{"compound": "gaseous SiMe2Cl", "system": "name: chlorodimethylsilicon", "method": "ωB97M-V without VV10//ωB97X-D3(BJ)", "remark": "not checked against measurements", "mean static electronic polarisability [Å3]": 10.6}